At the r2SCAN level, a Cu-on-Ag substitution (next to 8 Ag and 4 Au) in AuAg2 (No. 70) (sublattice concentration 1/16) shows a lattice constant a of 5.883 Å, a lattice constant b of 5.885 Å, a lattice constant c of 23.77 Å, a mean distance from the doped site to its 12 nearest neighbours of 2.851 Å and a change in volume per atom of -1.270 %.